Simulation summary

Within r²SCAN, C substituting for Si at the coincidence interface of C54 TiSi2(001) with N-terminated TiN(111) (one solute atom per 1.38 nm², matched at 7:19 surface cells, rotated by 4.2°, TiN strained by -3.1% and -3.6%, with a the shortest axis and c the longest) (remark: not checked against measurements; an idealized interface, with no sites tried inside the TiN; the solute relaxes over 1 Å off that site) is found to have a segregation energy from its most stable form, off the lattice sites beside an empty Si site, in bulk TiSi2 (negative if bound) (most stable site) of -2.74 eV.
Within RPBE, Si-site C at the (113) twin boundary in the C54 phase of TiSi<sub>2</sub> (Γ = 1/0.72 atoms/nm², orthorhombic axes labelled so that a < b < c) (remark: not checked against measurements; the solute relaxes over 1 Å off that site) is found to have a segregation energy from its most stable form, off the lattice sites beside an empty Si site, in bulk TiSi2 (negative if bound) (most stable site) of -1.64 eV.